Simulation summary

formula; symmetry; case; functional; remark; γ_surf [J m⁻²]; observed
TaNbC2; R-3m; (10-10) surface, 5.5 Å film; vdW-DF-cx; doubtful: it includes the strain energy of another functional's geometry; 3.8; -
AgCuInSn; Pmn2_1, No. 31; (100) surface, 6.2 Å film; r2SCAN+rVV10; doubtful: it includes the strain energy of another functional's geometry; 0.9; -
alpha-Ga2O3; R-3c; (0001) surface, 6.7 Å film; LDA; doubtful: it includes the strain energy of another functional's geometry; 1.5; -
AlInN5Sc2Y; Imm2, No. 44; (010) surface, 4.6 Å film; PET-OMat-S (machine-learned potential); -; 0.8; -
Ta; Im-3m; (001) surface, 16.6 Å film; EAM (force field); -; 2.3; Ta (Im-3m): mean surface energy = 2.5 J/m² (at the melting point)
LaLi4Rb; P6/mmm, No. 191; (11-20) surface, 7.8 Å film; PBE; doubtful: it includes the strain energy of another functional's geometry; 0.3; -
As2MgSn; R3m, No. 160; (11-20) surface, 6.5 Å film; SevenNet-l3i5 (machine-learned potential); -; 0.4; -
yttrium orthoaluminate; R-3c, No. 167; (11-20) surface, 5.3 Å film; PET-OMAD-S (machine-learned potential); -; 1.3; -
dinickel boride; I4/mcm, No. 140; (100) surface, 7.4 Å film; WC; doubtful: it includes the strain energy of another functional's geometry; 3.0; -
BaCdFP; P4/nmm, No. 129; (100) surface, 10.9 Å film; PBEsol; doubtful: it includes the strain energy of another functional's geometry; 0.7; -
AlGaN2; P4/mmm, No. 123; (110) surface, 4.1 Å film; PBE; doubtful: it includes the strain energy of another functional's geometry; 0.9; -
lanthanum yttrium oxide; P-3m1, No. 164; (11-20) surface, 5.7 Å film; PBE; doubtful: it includes the strain energy of another functional's geometry; 1.2; -
Y2AlSnGe2; C2/m; (100) surface, 15.6 Å film; AM05; doubtful: it includes the strain energy of another functional's geometry; 1.2; -
HfSi2Ti; P2_1/m, No. 11; (010) surface, 7.4 Å film; PET-OMAD-S (machine-learned potential); -; 2.1; -
hcp Co; P63/mmc; (0001) surface, 10.1 Å film; PBE; -; 2.1; Co (β (HCP), P63/mmc): mean surface energy = 2.1 J/m²
silver copper sulfide; Cmcm, No. 63; (100) surface, 7.8 Å film; MACE-MPA-0 (machine-learned potential); -; 0.1; -
GeMgMn; P4/nmm, No. 129; (001) surface, 19.3 Å film; SevenNet-0 (machine-learned potential); -; 0.3; -
Al2CTe; R3m, No. 160; (11-20) surface, 11.0 Å film; PBE; -; 0.3; -
GeO4Sn; P2_1/c, No. 14; (001) surface, 10.2 Å film; PBEsol; -; 1.5; -
MoNaO2; R-3m, No. 166; (11-20) surface, 4.2 Å film; LDA; doubtful: it includes the strain energy of another functional's geometry; 1.7; -
IrPd2NiGe2; P-4m2; (001) surface, 6.4 Å film; r2SCAN; doubtful: it includes the strain energy of another functional's geometry; 1.4; -
schiavinatoite (BNbO4); -; (110) surface, 8.7 Å film; PBE; doubtful: it includes the strain energy of another functional's geometry; 1.1; -
KLaO6Ti2; I-42m, No. 121; (100) surface, 10.9 Å film; MACE-MPA-0+D3(BJ) (machine-learned potential); -; 1.2; -
MnP-type nickel monosilicide; Pnma, No. 62; (100) surface, 5.1 Å film; PBEsol; -; 2.4; -
Au4HfZr; C2/m, No. 12; (100) surface, 13.1 Å film; PBEsol; -; 1.8; -
HfN2Ta; P-6m2, No. 187; (11-20) surface, 4.5 Å film; LDA; doubtful: it includes the strain energy of another functional's geometry; 3.1; -
rock-salt lanthanum arsenide; -; (001) surface, 12.4 Å film; PBE; -; 0.6; -
Pt2Mo-type Ni2V; -; (001) surface, 7.5 Å film; WC; doubtful: it includes the strain energy of another functional's geometry; 3.1; -
Cu3Al; P21/m; (010) surface, 6.7 Å film; r2SCAN; doubtful: it includes the strain energy of another functional's geometry; 1.7; -
wurtzite aluminum antimonide; -; (11-20) surface, 10.9 Å film; LDA; doubtful: it includes the strain energy of another functional's geometry; 0.7; -
AlB2P2Sb; P3m1, No. 156; (11-20) surface, 7.2 Å film; PBE+D3(BJ); doubtful: it includes the strain energy of another functional's geometry; 1.1; -
PtSeTe; P-3m1, No. 164; (10-10) surface, 10.2 Å film; PBE; doubtful: it includes the strain energy of another functional's geometry; 0.5; -